{"formula": "Mn9Ta2Sc", "sg": "No. 166", "xc": "DFT (r2SCAN)", "minimum Mn–Mn interatomic distance [Å]": 2.44, "closest Ta–Mn contact distance [Å]": 2.85, "closest Sc–Mn contact distance [Å]": 2.90}
{"formula": "Sr9Sb3N2", "sg": "No. 164", "xc": "r2SCAN+rVV10", "closest Sr–N contact distance [Å]": 2.50, "closest Sr–Sb contact distance [Å]": 3.67}
{"formula": "TaYSr2O6", "sg": "No. 12", "xc": "DFT (r2SCAN)", "closest Ta–O contact distance [Å]": 1.99, "closest Y–O contact distance [Å]": 2.23, "closest Sr–O contact distance [Å]": 2.50}
{"formula": "CuMgY4", "sg": "No. 216", "xc": "DFT (r2SCAN)", "closest Y–Cu contact distance [Å]": 2.85, "minimum Mg–Mg interatomic distance [Å]": 3.09, "closest Y–Mg contact distance [Å]": 3.36}
{"formula": "YCuAl", "sg": "Pnma", "xc": "DFT (r2SCAN)", "closest Cu–Al contact distance [Å]": 2.53, "closest Y–Cu contact distance [Å]": 2.96}
{"formula": "In3ZnNa3Cl8", "sg": "No. 166", "xc": "r2SCAN+rVV10", "closest Zn–Cl contact distance [Å]": 2.49, "closest Na–Cl contact distance [Å]": 2.75, "closest In–Cl contact distance [Å]": 3.14}
{"formula": "Np2CrRb2S6", "sg": "No. 12", "xc": "r2SCAN+rVV10", "closest Cr–S contact distance [Å]": 2.49, "closest Np–S contact distance [Å]": 2.73, "closest Rb–S contact distance [Å]": 3.28}
{"formula": "C5H5N6NaO", "sg": "P21/c", "xc": "r2SCAN+rVV10", "closest O–H contact distance [Å]": 0.98, "closest C–H contact distance [Å]": 1.08, "minimum N–N interatomic distance [Å]": 1.32, "closest C–N contact distance [Å]": 1.33, "closest Na–O contact distance [Å]": 2.36}
{"formula": "C12H21N2NaS", "sg": "No. 2", "xc": "r2SCAN+rVV10", "closest C–H contact distance [Å]": 1.08, "minimum C–C interatomic distance [Å]": 1.39, "closest C–N contact distance [Å]": 1.46, "closest C–S contact distance [Å]": 1.76, "closest Na–N contact distance [Å]": 2.52}
{"formula": "Ba2AgZn2", "sg": "C2/m", "xc": "DFT (r2SCAN)", "minimum Zn–Zn interatomic distance [Å]": 2.58, "closest Ag–Zn contact distance [Å]": 2.76, "closest Ba–Zn contact distance [Å]": 3.38}
{"formula": "IrPt2Sn4", "sg": "R-3m", "xc": "DFT (r2SCAN)", "closest Pt–Sn contact distance [Å]": 2.65, "closest Ir–Sn contact distance [Å]": 2.74}
{"formula": "Sr2PtIrO6", "sg": "C2/m", "xc": "DFT (r2SCAN)", "closest Ir–O contact distance [Å]": 1.89, "closest Pt–O contact distance [Å]": 1.99, "closest Sr–O contact distance [Å]": 2.46}
{"formula": "Al3V4Ti2C3", "sg": "No. 15", "xc": "DFT (r2SCAN)", "closest V–C contact distance [Å]": 2.01, "closest Ti–C contact distance [Å]": 2.10, "closest V–Al contact distance [Å]": 2.75}
{"formula": "Sc5La", "sg": "No. 155", "xc": "DFT (r2SCAN)", "minimum Sc–Sc interatomic distance [Å]": 3.28, "closest La–Sc contact distance [Å]": 3.33}
{"formula": "SnNi2Se3", "sg": "No. 164", "xc": "DFT (r2SCAN)", "closest Ni–Se contact distance [Å]": 2.36, "closest Ni–Sn contact distance [Å]": 2.74}
{"formula": "Sr10Fe10O27", "sg": "Pmm2", "xc": "r2SCAN+U", "closest Fe–O contact distance [Å]": 1.82, "closest Sr–O contact distance [Å]": 2.59}
{"formula": "Ga2CoMn", "sg": "No. 139", "xc": "DFT (r2SCAN)", "closest Co–Ga contact distance [Å]": 2.62, "closest Mn–Ga contact distance [Å]": 2.62}
{"formula": "CoCsF6", "sg": "No. 12", "xc": "r2SCAN+U", "closest Co–F contact distance [Å]": 1.75, "closest Cs–F contact distance [Å]": 3.19}
{"formula": "Pm2Cl3", "sg": "No. 12", "xc": "r2SCAN+rVV10", "closest Pm–Cl contact distance [Å]": 2.77}
{"formula": "BaZn2AlSi", "sg": "Imm2", "xc": "DFT (r2SCAN)", "minimum Zn–Zn interatomic distance [Å]": 2.61, "closest Al–Si contact distance [Å]": 2.62, "closest Ba–Si contact distance [Å]": 3.35}
{"formula": "ZnCaSbH", "sg": "No. 156", "xc": "DFT (r2SCAN)", "closest Zn–H contact distance [Å]": 1.67, "closest Ca–H contact distance [Å]": 2.51, "closest Zn–Sb contact distance [Å]": 2.62}
{"formula": "EuSiP2O8", "sg": "No. 12", "xc": "DFT (r2SCAN)", "closest P–O contact distance [Å]": 1.51, "closest Si–O contact distance [Å]": 1.72, "closest Eu–O contact distance [Å]": 2.60}
{"formula": "CaRh3Sn2", "sg": "P6/mmm", "xc": "DFT (r2SCAN)", "closest Rh–Sn contact distance [Å]": 2.62, "closest Ca–Sn contact distance [Å]": 3.37}
{"formula": "LaFr3Br6", "sg": "No. 84", "xc": "r2SCAN+rVV10", "closest La–Br contact distance [Å]": 2.92, "closest Fr–Br contact distance [Å]": 3.63}
{"formula": "Zr2UCa3P6", "sg": "No. 12", "xc": "DFT (r2SCAN)", "closest Zr–P contact distance [Å]": 2.69, "closest U–P contact distance [Å]": 2.74, "closest Ca–P contact distance [Å]": 2.88}
{"formula": "AgRbCs2Cl4", "sg": "No. 63", "xc": "r2SCAN+rVV10", "closest Ag–Cl contact distance [Å]": 2.58, "closest Cs–Cl contact distance [Å]": 3.27, "closest Rb–Cl contact distance [Å]": 3.35}
{"formula": "In2Ag5Cl12", "sg": "No. 12", "xc": "r2SCAN+rVV10", "closest In–Cl contact distance [Å]": 2.48, "closest Ag–Cl contact distance [Å]": 2.49}
{"formula": "Rh2TiY", "sg": "No. 123", "xc": "DFT (r2SCAN)", "closest Ti–Rh contact distance [Å]": 2.66, "closest Y–Rh contact distance [Å]": 3.02}
{"formula": "TiU2K2Se6", "sg": "No. 12", "xc": "r2SCAN+rVV10", "closest Ti–Se contact distance [Å]": 2.69, "closest U–Se contact distance [Å]": 2.86, "closest K–Se contact distance [Å]": 3.26}
{"formula": "UInCsTe3", "sg": "No. 11", "xc": "r2SCAN+rVV10", "closest In–Te contact distance [Å]": 2.93, "closest U–Te contact distance [Å]": 3.05, "closest Cs–Te contact distance [Å]": 3.75}
{"formula": "HfY3Li3S8", "sg": "No. 166", "xc": "DFT (r2SCAN)", "closest Hf–S contact distance [Å]": 2.57, "closest Li–S contact distance [Å]": 2.70, "closest Y–S contact distance [Å]": 2.71}
{"formula": "CuAg9", "sg": "Cmmm", "xc": "DFT (r2SCAN)", "minimum Ag–Ag interatomic distance [Å]": 2.81, "closest Cu–Ag contact distance [Å]": 2.81}